Calculated properties

Compound & Symmetry & System & Method & Calculated E_gap [eV] & measured \\
\hline
AgCu4Ni & Cm & - & RPBE & 0.00 & - \\
cubic InN & - & (110) surface, 5.4 Å slab & LDA & 0.57 & bulk InN (zincblende, F-43m): band gap 0.61 eV (direct) \\